First-principles data

Ga4Al4N5As3 [P3m1] by DFT (r2SCAN) => calculated bandgap energy 0.0 eV
IrPt$_{5}$ [C2/m, no. 12], at 12 GPa by HSE12 => calculated bandgap energy 0.0 eV